| crystal | space group | theory | remark | energy of mixing from Ta3NbO10 and V3NbO10 in the Amm2 structure [meV/atom] |
|---|---|---|---|---|
| orthorhombic TaV₂NbO₁₀ | Amm2, orthorhombic | HSE06 | doubtful: it includes the strain energy of another functional's geometry | 17.90 |